| compound | symmetry | case | functional | remark | substitution energy E_sub [eV] |
|---|---|---|---|---|---|
| W3Pd13 | Amm2 | Hf substituting for W (next to 11 Pd and 1 W), 1 in 6 | DFT-PBEsol | - | -2.63 |
| RbKSb2S4 | C2 | Ge substituting for Sb (site 2 of 2), 1 in 8 | DFT (LDA) | doubtful: it includes the strain energy of another functional's geometry | 0.60 |
| Mg4In3 | P63/m | Ag substituting for Mg (next to 9 In and 3 Mg), 1 in 16 | DFT-r2SCAN | doubtful | 0.13 |
| dilithium oxide (Li₂O) | #225 | hafnium dopant on a lithium site (Hf_{Li}), 1 in 32 | SCAN+rVV10 | doubtful: it includes the strain energy of another functional's geometry | 6.83 |
| rock-salt BaO | Fm-3m | Si substituting for O, 1 in 27 | DFT-PBEsol | - | 8.20 |
| Zr₄RuN₂ | #63 | scandium dopant on a zirconium site (Sc_{Zr}) (next to 2 N and 2 Ru), 1 in 16 | PET-MAD-S 1.6 (machine-learned potential) | - | 0.17 |
| MgZn₇S₇Te | #1 | bismuth dopant on a zinc site (Bi_{Zn}) (site 3 of 7), 1 in 14 | BLYP | doubtful: it includes the strain energy of another functional's geometry | 3.08 |
| SrMgIrGe₂ | #119 | silicon dopant on a germanium site (Si_{Ge}), 1 in 10 | PET-OMAD-S (machine-learned potential) | - | -0.09 |
| bismuth orthosilicate (Bi₄Si₃O₁₂) | #220 | hafnium dopant on a bismuth site (Hf_{Bi}), 1 in 8 | DFT-r2SCAN | doubtful | -3.60 |
| Pd₂SnP | #62 | sulfur dopant on a phosphorus site (S_{P}), 1 in 8 | DFT-r2SCAN | - | 0.29 |
| Ge₉Si₇ | #156 | indium dopant on a germanium site (In_{Ge}) (site 6 of 9), 1 in 27 | optB88-vdW | doubtful: it includes the strain energy of another functional's geometry | 1.00 |
| In₂SeS | #156 | bromine dopant on a selenium site (Br_{Se}) (site 2 of 3), 1 in 9 | DFT (LDA) | doubtful: it includes the strain energy of another functional's geometry | 0.52 |
| chalcopyrite zinc germanium diarsenide | - | beryllium dopant on a zinc site (Be_{Zn}), 1 in 8 | PET-OMAD-S+D3(BJ) (machine-learned potential) | - | -0.07 |
| RbKBrI | #123 | tellurium dopant on an iodine site (Te_{I}), 1 in 8 | DFT-r2SCAN | - | 2.64 |
| Mg₉Si₅ | #176 | nickel dopant on a magnesium site (Ni_{Mg}) (11-fold site), 1 in 18 | DFT-PBEsol | - | 0.78 |
| Sc₄P₃Te | #194 | sulfur dopant on a phosphorus site (S_{P}) (site 1 of 2), 1 in 18 | DFT-HSE06 | - | -0.89 |